| compound | case | theory | minimum center–ligand bond length r(Ga–F) [Å] | longest Ga(center)–F(ligand) distance [Å] | Ga–N separation [Å] | θ_min(F–Ga–F) [degrees] | widest F–Ga–F angle [degrees] | θ_min(F–Ga–N) [degrees] |
|---|---|---|---|---|---|---|---|---|
| gaseous GaF3(NCMe)⁺ | doublet, cation of: (acetonitrile)trifluorogallium | ωB97X-D3(BJ) | 1.705 | 1.847 | 1.919 | 65 | 127 | 108 |